DFT results

[revTPSS] MnFe2Pt2Pd (space group P4/mmm), at the lattice parameters of MnFe2Pt2Ni: density of states within about 0.2 eV of the Fermi energy = 0.631 states/eV per atom, spin polarization P close to the Fermi level = -41.78 %, largest local magnetic moment (spin contribution) = 3.623 μ_B